Q: What does HSE06@PBE give for a 2D sheet of ordered W₀.₅Mo₀.₅O₃ (remark: doubtful)?
A: The electron affinity is 6.30 eV.

Task: estimate the GGA-PBE result for Ti2N2O in Cmc21 (+1.2% shear strain between [100] and [001]) (remark: doubtful).
Answer: harmonic mean of the directional hole effective masses 1.849 m0